Relaxed structures from a DFT study of interstitial Ti in B4C (Cm)

They can include metastable forms and reference structures, such as a clean host or a free molecule. Learned potentials proposed many of the starting structures, and made any amorphous part.

A periodic cell (B96C24Ti, net moment 2 μB), relaxed in r2SCAN with forces of up to 0.46 eV/Å left:
121
Lattice="-4.8622 0 8.8409 -8.7521 -5.594 -0.0004 8.7521 -5.594 0.0004" pbc="T T T"
B -4.377 -8.375 0.037
C -2.65 -8.388 0.009
C -7.04 -5.591 0.015
B -4.363 -2.807 0.007
B -0.016 -0.003 0.04
B 0.915 -7.052 0.438
B 5.26 -6.969 0.543
B -3.504 -4.24 0.546
B 0.851 -4.166 0.491
B 5.241 -4.237 0.544
B 0.849 -9.752 0.564
B -3.504 -6.947 0.558
B 0.849 -1.442 0.559
B -0.554 -6.572 1.298
B 2.413 -6.516 1.267
B 2.383 -4.695 1.287
B -2.01 -9.312 1.377
B -1.997 -7.524 1.352
B 3.818 -7.491 1.416
B -6.389 -6.492 1.382
B -6.406 -4.682 1.385
B -0.588 -4.722 1.374
B -4.961 -3.711 1.444
B -2.001 -3.708 1.363
B 3.795 -3.698 1.441
B -1.994 -1.908 1.371
B -0.59 -10.285 1.468
B -4.953 -7.47 1.464
B -0.586 -0.911 1.47
B 1.025 -7.098 2.146
B 0.945 -4.185 2.198
B 0.881 -9.736 2.339
B -3.43 -6.968 2.303
B 5.309 -6.975 2.285
B -3.44 -4.223 2.294
B 5.299 -4.227 2.291
B 0.92 -1.431 2.313
B -0.043 -5.808 2.695
B 1.868 -5.656 2.671
B -2.572 -8.413 2.827
B -6.954 -5.584 2.821
B -2.585 -2.792 2.822
B -4.366 -8.385 2.917
B -8.751 -5.591 2.944
B -4.376 -2.793 2.901
C 0.946 -8.34 3.116
C -3.282 -5.594 3.128
C 5.443 -5.606 3.123
C 1.017 -2.835 3.136
B -4.624 -5.576 3.605
B 4.102 -5.58 3.579
B -0.419 -7.888 3.684
B -0.355 -2.91 3.693
C -1.701 -8.502 4.138
C -0.664 -6.273 4.116
C -5.978 -5.57 4.091
C 2.76 -5.589 4.075
C -1.703 -2.726 4.135
C -5.077 -8.364 4.413
B 1.873 -8.362 4.408
C -9.465 -5.595 4.43
B -2.301 -5.617 4.389
Ti 0.769 -4.756 4.352
C -5.106 -2.778 4.385
B -6.804 -8.338 4.46
B -2.454 -0.01 4.459
B -5.96 -4.2 4.934
B -1.575 -9.796 4.954
B -1.709 -7.181 4.977
B 2.811 -6.965 4.953
B -5.925 -6.912 4.967
B 2.871 -4.195 4.992
B -1.522 -4.042 5.047
B -1.578 -1.409 4.986
B -0.054 -6.436 5.741
B -4.431 -3.684 5.736
B -4.404 -9.272 5.793
B -4.423 -7.462 5.789
B -8.816 -6.48 5.799
B -8.816 -4.687 5.783
B -2.97 -4.663 5.815
B -4.431 -1.885 5.777
B -3.005 -10.281 5.886
B 1.363 -7.458 5.885
B -7.362 -7.417 5.894
B -3.012 -6.475 5.879
B -7.402 -3.686 5.858
B -3.017 -0.894 5.9
B 1.402 -3.587 6.032
B -0.134 -4.489 6.079
B -5.824 -9.787 6.75
B -1.492 -9.76 6.713
B -10.254 -6.993 6.735
B -1.478 -7.008 6.698
B 2.885 -6.953 6.706
B -5.851 -6.935 6.708
B -5.869 -4.196 6.674
B -1.581 -4.115 6.812
B -4.958 -8.373 7.229
B -9.373 -5.581 7.243
B -4.995 -2.788 7.207
B -2.426 -5.592 7.328
B -0.662 -5.563 7.279
B -6.785 -2.793 7.334
B -6.746 -8.347 7.395
B -11.175 -5.579 7.367
C -1.324 -8.376 7.526
C -5.74 -5.562 7.491
C 3.011 -5.581 7.547
C -1.391 -2.729 7.608
B -2.667 -8.433 7.978
B -7.079 -5.572 7.99
B 1.664 -5.603 8.024
B -2.728 -2.763 8.057
C -4.004 -8.429 8.485
C -8.407 -5.596 8.525
C 0.325 -5.608 8.532
C -4.079 -2.792 8.513
B -4.861 -5.601 8.784
C -3.139 -5.605 8.768
C -7.498 -2.802 8.835

A periodic cell (B96C24Ti, charge -3, net moment 1 μB), relaxed in HSE06:
121
Lattice="-4.8622 0 8.8409 -8.7521 -5.594 -0.0004 8.7521 -5.594 0.0004" pbc="T T T"
B -4.369 -8.39 0.013
B 4.062 -8.496 0.138
B 5.122 -6.994 0.425
B 0.84 -9.774 0.545
B -3.499 -6.963 0.514
B 0.89 -7.025 0.521
B 0.866 -4.158 0.524
B 5.238 -4.231 0.514
B 0.872 -1.425 0.547
B -3.733 -4.336 0.63
B -1.999 -9.302 1.341
B -1.981 -7.504 1.341
B 2.374 -4.68 1.346
B -2.087 -3.842 1.271
B -1.928 -1.949 1.325
B -0.591 -10.298 1.436
B -6.378 -6.5 1.379
B -0.553 -6.516 1.427
B 2.372 -6.466 1.355
B -6.437 -4.728 1.41
B -0.596 -4.729 1.428
B 3.814 -3.695 1.447
B -4.932 -7.487 1.452
B 3.764 -7.484 1.464
B -0.563 -0.915 1.499
B -5.079 -3.757 1.566
B 0.941 -7.01 2.242
B -3.441 -1.416 2.226
B 0.912 -9.755 2.295
B -3.409 -6.996 2.284
B -3.481 -4.289 2.294
B 0.923 -4.168 2.272
B 5.336 -4.226 2.269
B 0.945 -1.419 2.298
B -2.573 -2.844 2.714
B -2.473 -8.406 2.805
B -6.959 -5.599 2.826
B 1.806 -5.579 2.782
B -4.319 -8.402 2.922
B -8.747 -5.591 2.917
B 0.024 -5.615 2.898
B -4.363 -2.833 2.904
C 1.111 -8.335 2.999
C -3.303 -5.654 3.139
C 5.447 -5.629 3.066
C 1.073 -2.796 3.116
B 4.099 -5.601 3.506
B -0.298 -2.818 3.509
B -4.649 -5.576 3.591
B 0.036 -8.677 3.979
C -1.633 -2.836 4.032
C -1.5 -8.453 4.092
C -5.993 -5.586 4.099
C 2.776 -5.564 4.054
B 2.017 -8.359 4.268
B -6.801 -8.385 4.436
C -5.069 -8.386 4.411
C -9.516 -5.652 4.372
B -2.405 -5.643 4.426
C -0.685 -5.613 4.396
C -5.017 -2.791 4.376
B -2.471 -0.043 4.395
B -1.681 -9.778 4.928
B -1.511 -7.084 4.945
B 2.873 -6.953 4.88
B -1.562 -4.183 4.923
B -1.56 -1.469 4.9
B -5.925 -6.944 4.969
B -5.994 -4.213 4.964
B 2.817 -4.225 4.955
B -7.678 -3.62 5.365
B -8.904 -4.738 5.652
B -4.352 -1.915 5.672
B -3.06 -10.338 5.834
B -4.452 -9.301 5.78
B -4.423 -7.496 5.783
B 1.434 -7.499 5.819
B -8.816 -6.524 5.752
B -0.006 -6.474 5.772
B -3.002 -4.726 5.835
B -0.046 -4.689 5.753
B -4.449 -3.746 5.756
B -2.987 -0.949 5.811
B -7.367 -7.475 5.863
B -2.976 -6.527 5.854
B 1.378 -3.692 5.862
B 3.081 -6.881 6.596
B -1.556 -9.828 6.658
B -1.467 -7.014 6.689
B -5.862 -6.938 6.732
B -1.486 -4.188 6.677
B 2.874 -4.215 6.722
B -1.5 -1.459 6.667
B -5.828 -4.161 6.803
B -4.788 -2.746 7.145
B -4.976 -8.387 7.223
B -9.397 -5.653 7.2
B -0.578 -5.582 7.221
B -6.781 -8.382 7.335
B -11.189 -5.641 7.319
B -2.39 -5.605 7.317
C -1.4 -8.433 7.445
B -6.42 -2.554 7.371
C 2.99 -5.573 7.492
Ti -8.116 -3.558 7.547
C -1.331 -2.817 7.504
C -5.734 -5.585 7.562
B -2.65 -2.793 8.025
B -2.64 -8.448 8.135
B 1.686 -6.065 8.13
B -7.024 -5.217 8.235
C -4.028 -8.405 8.523
C -8.474 -5.623 8.498
C 0.301 -5.55 8.529
C -3.977 -2.78 8.535
C -7.101 -1.958 8.612
C -7.504 -8.392 8.824
C -11.904 -5.617 8.838
B -4.834 -5.603 8.833
C -3.115 -5.585 8.818
B 3.858 -5.608 8.83

A periodic cell (B96C24Ti, charge -4), relaxed in HSE06 with forces of up to 0.19 eV/Å left:
121
Lattice="-4.8622 0 8.8409 -8.7521 -5.594 -0.0004 8.7521 -5.594 0.0004" pbc="T T T"
B -8.725 -5.609 0.012
B -0.024 -5.603 0
C 1.717 -5.615 0.004
B -4.357 -2.787 0.019
B 4.05 -2.883 0.135
B -3.628 -6.996 0.423
B 0.871 -9.752 0.532
B 5.27 -6.947 0.513
B -3.508 -4.226 0.519
B 0.896 -1.43 0.536
B 0.88 -7.018 0.554
B 5.072 -4.32 0.632
B 0.849 -4.175 0.555
B -2.08 -9.419 1.323
B -1.915 -7.545 1.349
B -1.99 -3.705 1.349
B -1.972 -1.905 1.347
B -0.595 -10.31 1.441
B -6.374 -6.46 1.371
B 2.385 -6.497 1.385
B -6.371 -4.676 1.354
B -0.58 -4.703 1.447
B 2.328 -4.726 1.415
B -0.548 -0.914 1.44
B -4.983 -7.478 1.477
B 3.833 -7.479 1.456
B -0.55 -6.51 1.517
B -4.93 -3.686 1.452
B 3.694 -3.766 1.559
B -3.434 -7.006 2.23
B 0.93 -9.757 2.277
B 0.96 -7.008 2.305
B 5.282 -4.282 2.312
B -3.408 -4.223 2.275
B 0.926 -4.154 2.303
B -3.4 -1.397 2.287
B 0.947 -1.409 2.253
B -2.572 -8.435 2.733
B -6.941 -5.572 2.792
B 1.808 -5.595 2.833
B -2.466 -2.808 2.81
B -4.37 -8.429 2.912
B -8.721 -5.606 2.905
B 0.02 -5.587 2.927
B -4.311 -2.806 2.923
C 1.116 -2.733 3.004
C 1.078 -8.384 3.124
C -3.301 -5.621 3.075
C 5.46 -5.658 3.151
B -0.303 -8.4 3.485
B -4.648 -5.617 3.52
B 4.115 -5.544 3.592
C -1.626 -8.423 4.046
B 0.047 -3.069 3.995
C -5.973 -5.562 4.062
C 2.771 -5.582 4.107
C -1.495 -2.854 4.098
B -6.734 -8.347 4.275
C -5.015 -8.389 4.387
C -9.429 -5.603 4.405
B -2.462 -5.635 4.402
C -0.752 -5.648 4.38
B -6.794 -2.788 4.442
C -5.058 -2.792 4.412
B -2.396 -0.045 4.434
B -1.558 -9.769 4.932
B -1.55 -7.058 4.909
B -5.887 -6.951 4.894
B -1.672 -4.182 4.936
B 2.844 -6.944 4.971
B -5.925 -4.223 4.96
B 2.733 -4.212 4.981
B -1.503 -1.483 4.952
B 1.053 -3.61 5.349
B -4.352 -7.506 5.687
B -0.139 -4.74 5.656
B -3.005 -10.315 5.84
B -4.458 -9.334 5.755
B -7.317 -7.497 5.83
B -8.754 -6.467 5.781
B -2.981 -6.541 5.818
B -0.055 -6.521 5.763
B -8.794 -4.682 5.762
B -3.049 -4.744 5.838
B -4.439 -3.71 5.783
B -4.404 -1.909 5.779
B 1.401 -7.471 5.872
B -7.363 -3.688 5.87
B -2.968 -0.929 5.859
B -5.657 -6.881 6.615
B -1.485 -9.776 6.684
B -10.214 -7.009 6.693
B -1.491 -7.046 6.675
B 2.928 -6.948 6.731
B -5.863 -4.212 6.728
B -1.544 -4.229 6.664
B -5.858 -9.777 6.835
B -4.79 -8.348 7.148
B -9.331 -5.574 7.227
B -0.638 -5.641 7.21
B -4.95 -2.797 7.228
B -11.141 -5.602 7.324
B -2.428 -5.636 7.326
B -6.762 -2.787 7.341
B -6.425 -8.127 7.395
C -1.402 -2.832 7.436
C -1.325 -8.404 7.513
C -5.753 -5.564 7.506
Ti 0.643 -3.533 7.546
C 3.087 -5.61 7.557
B -2.65 -8.387 8.023
B 1.721 -5.22 8.004
B -7.063 -6.05 8.144
B -2.597 -2.859 8.203
C -3.972 -8.375 8.541
C 0.314 -5.621 8.489
C -8.456 -5.541 8.533
C -4.01 -2.808 8.535
C -7.075 -7.518 8.633
C -11.861 -5.583 8.832
C -7.49 -2.793 8.831

A periodic cell (B96C24Ti, charge +2, net moment 2 μB), relaxed in HSE06 with forces of up to 0.13 eV/Å left:
121
Lattice="-4.8622 0 8.8409 -8.7521 -5.594 -0.0004 8.7521 -5.594 0.0004" pbc="T T T"
B -4.311 -8.392 0
B -4.378 -2.797 0.003
B 0.859 -9.725 0.51
B 0.862 -7.056 0.51
B 5.244 -6.957 0.532
B -3.415 -6.938 0.51
B -3.507 -4.229 0.531
B 0.792 -4.227 0.474
B 5.338 -4.25 0.51
B 0.798 -1.365 0.472
B -1.954 -9.277 1.345
B -1.953 -7.507 1.343
B -6.355 -6.328 1.311
B 2.399 -4.859 1.31
B -2.009 -3.7 1.349
Ti 2.171 -2.796 1.323
B -2.008 -1.896 1.347
B -0.567 -10.247 1.43
B 3.812 -7.493 1.441
B -4.775 -7.388 1.437
B 2.364 -6.563 1.359
B -0.566 -6.533 1.432
B -0.616 -4.728 1.427
B -6.39 -4.625 1.355
B 3.978 -3.796 1.437
B -4.941 -3.692 1.442
B -0.615 -0.864 1.427
B -3.355 -9.838 2.281
B 0.925 -9.735 2.28
B 0.927 -7.044 2.28
B 5.319 -6.969 2.283
B -7.889 -6.944 2.299
B -3.355 -6.942 2.283
B -3.433 -4.216 2.282
B 0.862 -4.24 2.3
B -2.522 -8.39 2.801
B 1.806 -5.643 2.804
B -6.947 -5.541 2.804
B -2.558 -2.796 2.799
B -4.307 -8.39 2.915
B -8.756 -5.561 2.916
B -0.005 -5.626 2.916
B -4.353 -2.796 2.917
C 1.066 -8.39 3.115
C -3.285 -5.587 3.112
C 5.465 -5.599 3.113
C 1.053 -2.796 3.095
B -0.269 -8.389 3.609
B -4.634 -5.57 3.589
B 4.117 -5.617 3.592
B -0.299 -2.797 3.576
C -1.611 -8.39 4.102
C -5.986 -5.583 4.071
C 2.764 -5.602 4.073
C -1.622 -2.796 4.102
B -6.809 -8.39 4.426
C -5.072 -8.389 4.386
C -9.463 -5.587 4.41
B -2.428 -5.588 4.435
C -0.711 -5.598 4.411
B -6.809 -2.797 4.425
C -5.083 -2.795 4.403
B -2.428 -0.007 4.435
B 2.811 -6.957 4.948
B -5.938 -6.949 4.93
B -5.939 -4.229 4.946
B 2.816 -4.237 4.929
B -1.566 -9.752 4.957
B -1.564 -7.029 4.956
B -1.562 -4.158 4.96
B -1.56 -1.435 4.96
B -4.43 -7.491 5.75
B -4.43 -9.292 5.752
B -7.383 -7.48 5.844
B -8.808 -6.493 5.77
B -0.058 -6.494 5.773
B -8.81 -4.695 5.77
B -0.055 -4.697 5.769
B -4.439 -3.697 5.766
B 1.369 -3.704 5.847
B -4.439 -1.898 5.763
B -3.007 -10.277 5.855
B 1.367 -7.481 5.856
B -3.007 -6.502 5.857
B -3.009 -4.681 5.867
B -7.385 -3.705 5.856
B -3.009 -0.909 5.868
B -1.489 -9.759 6.699
B -5.865 -6.97 6.674
B -1.489 -7.021 6.698
B 2.88 -6.963 6.692
B -5.872 -4.223 6.69
B -1.491 -4.176 6.71
B 2.887 -4.216 6.673
B -1.491 -1.416 6.709
B -4.99 -8.39 7.191
B -9.371 -5.589 7.223
B -0.619 -5.596 7.223
B -5.019 -2.795 7.204
B -6.77 -8.39 7.308
B -11.169 -5.572 7.326
B -2.417 -5.615 7.327
B -6.8 -2.797 7.331
C -1.353 -8.39 7.525
C -5.735 -5.605 7.499
C 3.017 -5.58 7.5
C -1.329 -2.795 7.548
B -2.736 -2.803 7.79
B -2.705 -8.391 7.971
B -7.083 -5.57 7.958
B 1.669 -5.615 7.958
C -4.049 -8.39 8.481
C -8.408 -5.58 8.5
C 0.344 -5.606 8.501
C -4.044 -2.797 8.475
B -4.904 -11.143 8.831
C -7.465 -8.389 8.808
C -3.157 -5.656 8.801
B -4.901 -5.639 8.83
C -11.909 -5.53 8.8
C -7.516 -2.796 8.825

A periodic cell (B96C24Ti, net moment 2 μB), relaxed in HSE06 with forces of up to 0.13 eV/Å left:
121
Lattice="-4.8622 0 8.8409 -8.7521 -5.594 -0.0004 8.7521 -5.594 0.0004" pbc="T T T"
B -4.374 -8.375 0.04
C -2.651 -8.389 0.013
C -7.042 -5.594 0.019
B -4.361 -2.808 0.007
B -0.014 -0.005 0.039
B 0.916 -7.052 0.435
B 5.259 -6.97 0.543
B -3.503 -4.238 0.545
B 0.853 -4.169 0.489
B 5.242 -4.236 0.544
B 0.851 -9.756 0.564
B -3.502 -6.949 0.559
B 0.849 -1.443 0.56
B -0.55 -6.572 1.298
B 2.41 -6.516 1.264
B 2.381 -4.698 1.286
B -2.012 -9.311 1.376
B -1.998 -7.525 1.352
B 3.818 -7.494 1.417
B -6.394 -6.494 1.383
B -6.408 -4.687 1.385
B -0.586 -4.724 1.374
B -4.959 -3.712 1.443
B -2.003 -3.708 1.363
B 3.797 -3.698 1.443
B -1.999 -1.909 1.371
B -0.588 -10.287 1.468
B -4.951 -7.47 1.466
B -0.585 -0.912 1.469
B 1.024 -7.1 2.145
B 0.949 -4.187 2.195
B 0.883 -9.739 2.339
B -3.427 -6.968 2.304
B 5.308 -6.975 2.286
B -3.44 -4.224 2.293
B 5.3 -4.226 2.292
B 0.918 -1.437 2.314
B -0.035 -5.81 2.696
B 1.868 -5.657 2.67
B -2.569 -8.412 2.828
B -6.956 -5.588 2.821
B -2.585 -2.792 2.823
B -4.362 -8.385 2.92
B -8.752 -5.594 2.945
B -4.376 -2.795 2.904
C 0.944 -8.342 3.115
C -3.277 -5.593 3.128
C 5.442 -5.605 3.123
C 1.02 -2.842 3.137
B -4.622 -5.576 3.603
B 4.098 -5.579 3.575
B -0.416 -7.873 3.68
B -0.352 -2.897 3.691
C -1.692 -8.5 4.138
C -0.66 -6.263 4.119
C -5.979 -5.572 4.09
C 2.754 -5.588 4.075
C -1.701 -2.728 4.137
Ti 0.772 -4.749 4.345
C -5.079 -8.367 4.418
B 1.874 -8.361 4.406
C -9.469 -5.596 4.435
B -2.298 -5.618 4.39
C -5.111 -2.778 4.389
B -6.8 -8.341 4.459
B -2.454 -0.01 4.46
B -5.962 -4.199 4.932
B -1.576 -9.796 4.956
B -1.704 -7.178 4.973
B 2.808 -6.964 4.953
B -5.924 -6.916 4.966
B 2.869 -4.194 4.99
B -1.579 -1.407 4.987
B -1.517 -4.043 5.053
B -0.059 -6.434 5.738
B -4.436 -3.684 5.735
B -4.407 -9.271 5.793
B -4.424 -7.465 5.786
B -8.819 -6.479 5.8
B -8.819 -4.69 5.784
B -2.968 -4.66 5.813
B -4.436 -1.887 5.775
B -3.004 -10.282 5.887
B 1.361 -7.459 5.885
B -7.361 -7.418 5.894
B -3.01 -6.475 5.879
B -7.402 -3.684 5.857
B -3.017 -0.895 5.9
B 1.404 -3.588 6.029
B -0.138 -4.481 6.081
B -5.825 -9.786 6.748
B -1.491 -9.761 6.714
B -10.255 -6.992 6.735
B -1.481 -7.005 6.698
B 2.883 -6.954 6.705
B -5.849 -6.935 6.707
B -5.871 -4.196 6.672
B -1.583 -4.112 6.816
B -4.958 -8.372 7.229
B -9.374 -5.581 7.244
B -4.997 -2.788 7.207
B -2.428 -5.59 7.326
B -0.661 -5.559 7.276
B -6.787 -2.792 7.335
B -6.747 -8.346 7.395
B -11.175 -5.58 7.368
C -1.324 -8.376 7.526
C -5.737 -5.561 7.489
C 3.013 -5.58 7.545
C -1.387 -2.726 7.61
B -2.668 -8.432 7.977
B -7.078 -5.571 7.988
B 1.664 -5.602 8.02
B -2.727 -2.76 8.055
C -4.007 -8.431 8.485
C -8.408 -5.596 8.525
C 0.324 -5.608 8.531
C -4.08 -2.793 8.512
B -4.859 -5.603 8.783
C -3.141 -5.606 8.77
C -7.501 -2.802 8.838

A periodic cell (B96C24Ti, charge -2, net moment 2 μB), relaxed in HSE06:
121
Lattice="-4.8622 0 8.8409 -8.7521 -5.594 -0.0004 8.7521 -5.594 0.0004" pbc="T T T"
B -4.356 -8.365 0.008
B -8.746 -5.595 0.011
B 0.881 -9.758 0.532
B 0.937 -7.042 0.452
B -3.482 -6.937 0.533
B 5.255 -6.928 0.476
B -3.52 -4.204 0.491
B 5.262 -4.217 0.5
B 0.932 -4.149 0.504
B 0.881 -1.438 0.547
B -0.531 -4.637 1.243
B -1.99 -3.654 1.249
B -1.979 -9.29 1.335
B -1.956 -7.492 1.347
B 2.46 -6.489 1.253
B 2.415 -4.67 1.319
B -1.992 -1.868 1.318
B -0.559 -10.282 1.435
B -4.933 -7.474 1.438
B 3.836 -7.465 1.379
B -6.372 -6.502 1.371
B -0.481 -6.5 1.388
B -6.38 -4.698 1.353
B -4.963 -3.676 1.402
B 3.831 -3.685 1.42
B -0.56 -0.903 1.438
B 1.133 -7.121 2.156
B 5.317 -6.944 2.24
B -3.465 -4.175 2.229
B 0.935 -9.77 2.299
B -3.421 -6.972 2.271
B 0.952 -4.196 2.304
B 5.335 -4.206 2.255
B 0.929 -1.449 2.313
B 1.971 -5.633 2.712
B -2.523 -8.397 2.798
B -6.92 -5.598 2.805
B -2.562 -2.747 2.77
B -4.336 -8.382 2.9
B 0.337 -5.863 2.909
B -8.73 -5.597 2.91
B -4.369 -2.771 2.882
C -3.367 -5.56 3.013
C 1.032 -8.412 3.072
C 5.464 -5.584 3.077
C 1.038 -2.808 3.137
Ti -1.359 -4.833 3.234
B 4.142 -5.585 3.599
B -0.277 -7.931 3.711
B -4.568 -5.535 3.789
B -0.211 -3.199 3.897
C -1.658 -8.44 4.115
C -5.984 -5.577 4.109
C 2.805 -5.598 4.091
C -1.681 -2.784 4.096
C -0.317 -6.439 4.175
B -6.788 -8.374 4.399
C -5.071 -8.384 4.402
B 1.904 -8.381 4.403
C -9.465 -5.591 4.398
C -5.104 -2.784 4.406
B -2.444 -0.009 4.428
B -2.834 -5.512 4.582
B -1.703 -6.994 4.844
B -1.598 -9.759 4.929
B 2.791 -4.224 4.937
B -1.569 -1.435 4.931
B 2.806 -6.963 4.951
B -5.936 -6.941 4.955
B -5.981 -4.215 4.963
B -1.858 -4.046 5.089
B 0.011 -6.439 5.728
B -0.178 -4.537 5.652
B -4.458 -9.305 5.765
B -7.375 -7.455 5.849
B -4.45 -7.519 5.792
B -8.817 -6.481 5.756
B -8.836 -4.684 5.754
B -4.512 -3.671 5.838
B 1.327 -3.646 5.841
B -4.448 -1.899 5.781
B -3.023 -10.291 5.857
B 1.375 -7.465 5.909
B -3.059 -6.518 5.912
B -7.418 -3.68 5.859
B -3.011 -0.913 5.866
B -3.168 -4.647 6.017
B -1.497 -6.985 6.642
B -1.506 -9.756 6.682
B -5.872 -6.97 6.693
B 2.883 -6.958 6.704
B -5.917 -4.202 6.714
B 2.849 -4.222 6.688
B -1.553 -4.108 6.727
B -1.492 -1.406 6.695
B -0.626 -5.549 7.12
B -5.015 -8.407 7.213
B -9.376 -5.58 7.203
B -5.024 -2.779 7.243
B -6.797 -8.379 7.323
B -11.168 -5.589 7.333
B -2.421 -5.571 7.327
B -6.796 -2.782 7.333
C -1.342 -8.364 7.486
C -5.723 -5.6 7.509
C 3.022 -5.588 7.528
C -1.349 -2.743 7.559
B -2.696 -8.379 7.912
B 1.655 -5.588 7.925
B -7.062 -5.574 8
B -2.698 -2.781 7.987
C 0.32 -5.563 8.443
C -4.023 -8.42 8.463
C -8.412 -5.576 8.49
C -4.037 -2.78 8.496
C -7.498 -8.376 8.817
B -0.49 -8.368 8.804
C -11.882 -5.598 8.832
B -4.803 -5.596 8.789
C -3.079 -5.595 8.79
C -7.524 -2.76 8.792

A periodic cell (B96C24Ti, charge -2), relaxed in HSE06 with forces of up to 0.25 eV/Å left:
121
Lattice="-4.8622 0 8.8409 -8.7521 -5.594 -0.0004 8.7521 -5.594 0.0004" pbc="T T T"
B -4.354 -8.363 0.012
B -8.746 -5.592 0.008
B 0.965 -7.064 0.435
B 0.885 -9.757 0.526
B -3.482 -6.936 0.535
B 5.278 -6.932 0.482
B -3.507 -4.211 0.502
B 0.929 -4.162 0.522
B 5.265 -4.219 0.501
B 0.883 -1.436 0.544
B 2.477 -6.498 1.241
B -1.981 -9.291 1.339
B -1.953 -7.5 1.347
B -0.466 -4.735 1.348
B 2.45 -4.692 1.29
B -1.986 -3.668 1.311
B -1.978 -1.872 1.334
B -0.558 -10.276 1.432
B -4.932 -7.471 1.439
B 3.852 -7.467 1.372
B -0.454 -6.558 1.356
B -6.371 -6.492 1.365
B -6.38 -4.69 1.353
B -4.962 -3.668 1.397
B 3.84 -3.685 1.414
B -0.555 -0.897 1.44
B 1.143 -7.126 2.147
B 5.321 -6.939 2.242
B -3.474 -4.169 2.242
B -3.418 -9.796 2.259
B 0.933 -9.762 2.296
B -3.423 -6.966 2.279
B 1.017 -4.186 2.295
B 0.942 -1.436 2.301
B 1.988 -5.621 2.696
B -2.523 -8.393 2.804
B 0.337 -5.828 2.82
B -6.936 -5.591 2.801
B -2.571 -2.737 2.787
B -4.341 -8.377 2.904
B -8.735 -5.592 2.908
B -4.372 -2.765 2.881
C -3.412 -5.549 3.043
C 1.038 -8.406 3.074
C 5.461 -5.58 3.081
C 1.054 -2.796 3.111
Ti -1.421 -4.839 3.32
B 4.14 -5.579 3.606
B -0.275 -7.912 3.696
B -4.653 -5.553 3.714
B -0.279 -3.183 3.696
C -1.652 -8.42 4.114
C -0.286 -6.411 4.124
C -6.027 -5.583 4.12
C 2.799 -5.598 4.089
C -1.696 -2.757 4.11
B -6.822 -8.373 4.407
C -5.09 -8.381 4.404
B 1.905 -8.38 4.406
C -9.468 -5.586 4.401
B 6.307 -5.59 4.433
C -5.102 -2.784 4.407
B -2.839 -5.534 4.602
B -1.691 -6.958 4.821
B -1.594 -9.744 4.93
B 2.777 -4.223 4.938
B -1.583 -1.427 4.942
B 2.804 -6.963 4.953
B -5.958 -6.949 4.962
B -5.978 -4.212 4.965
B -1.846 -4.032 5.117
B 0.011 -6.433 5.703
B -0.191 -4.547 5.68
B -4.467 -9.295 5.761
B -4.465 -7.511 5.798
B -8.827 -6.479 5.759
B -8.836 -4.681 5.756
B -4.506 -3.676 5.835
B 1.309 -3.662 5.845
B -4.448 -1.897 5.785
B -3.025 -10.275 5.858
B -7.394 -7.462 5.857
B 1.372 -7.467 5.911
B -3.076 -6.512 5.931
B -7.415 -3.681 5.865
B -3.017 -0.899 5.873
B -3.162 -4.651 6.033
B -1.486 -6.982 6.623
B -1.502 -9.749 6.682
B -5.885 -6.971 6.701
B 2.883 -6.961 6.707
B -5.911 -4.205 6.715
B 2.844 -4.223 6.686
B -1.5 -1.399 6.702
B -1.56 -4.111 6.752
B -0.625 -5.547 7.123
B -5.022 -8.409 7.212
B -9.381 -5.576 7.206
B -5.02 -2.784 7.245
B -6.803 -8.385 7.328
B -11.17 -5.579 7.336
B -2.42 -5.574 7.331
B -6.788 -2.789 7.338
C -1.317 -8.355 7.481
C -5.723 -5.594 7.525
C 3.028 -5.589 7.525
C -1.355 -2.733 7.572
B -2.678 -8.387 7.887
B 1.66 -5.588 7.92
B -7.072 -5.596 7.981
B -2.703 -2.802 7.995
C -4.007 -8.433 8.442
C 0.328 -5.569 8.445
C -8.413 -5.579 8.494
C -4.044 -2.794 8.511
C -7.501 -8.378 8.82
B -0.469 -8.371 8.803
C -11.88 -5.594 8.831
B -4.793 -5.62 8.801
C -3.061 -5.607 8.792
C -7.487 -2.787 8.815
